Computed values

r2SCAN+rVV10 gives PtSeS [R3m] a theoretical minimum direct band gap of 1.10 eV. HSE06 predicts that HgF2 (mercury fluoride) [P6_3mc] has a theoretical minimum direct band gap of 2.57 eV.